{"compound": "an O vacancy in amorphous In-Zn oxide (In:Zn = 2:1)", "system": "23 sampled sites that can trap electrons, Fermi level at the conduction band minimum", "method": "DFT-r2SCAN", "remark": "a learned potential made the glass; not checked against measurements", "fraction of sites with stable charge state +2 [%]": 100}
{"compound": "an O vacancy holding two H in amorphous In-Ga-Zn oxide (In:Ga:Zn = 5:1:6)", "system": "7 sampled sites that can trap electrons, Fermi level at the conduction band minimum", "method": "DFT-HSE06", "remark": "a learned potential made the glass; not checked against measurements", "fraction of sites with stable charge state +2 [%]": 100}
{"compound": "two H at a single O vacancy site in amorphous In Zn oxide with In and Zn in the atomic ratio 1:2", "system": "7 sampled sites that can trap electrons, Fermi level at the conduction band minimum", "method": "HSE06 (relaxed in HSE06)", "remark": "a learned potential made the glass; not checked against measurements", "fraction of sites with stable charge state +2 [%]": 100}
{"compound": "two H at a single O vacancy site in amorphous In Ga Zn oxide with In, Ga and Zn in the atomic ratio 5:1:3", "system": "6 sampled sites that can trap electrons, Fermi level at the conduction band minimum", "method": "HSE06 (relaxed in HSE06)", "remark": "a learned potential made the glass; not checked against measurements", "fraction of sites with stable charge state +2 [%]": 100}
{"compound": "oxygen vacancy occupied by two hydrogen atoms in low-density amorphous InGaZnO4 (5.24 g/cm³)", "system": "8 sampled sites that can trap electrons, Fermi level at the conduction band minimum", "method": "DFT-r2SCAN", "remark": "a learned potential made the glass; not checked against measurements", "fraction of sites with stable charge state +2 [%]": 100}